Simulation summary

LAK on r2SCAN geometries run on amorphous InGaZnO4 (cooled at 3 K/ps), Zn atom (bonded to 4 O; 2.26 Å from the defect) at interstitial H (charge +1; as a hydroxyl; nearest metals Zn at 2.3 Å, Ga at 2.4 Å, Zn at 2.4 Å, In at 2.6 Å and Zn at 2.7 Å) (remark: such values missed their lab check; a learned potential made the glass) finished: QCC C_Q for Zn-67 = 13.9 MHz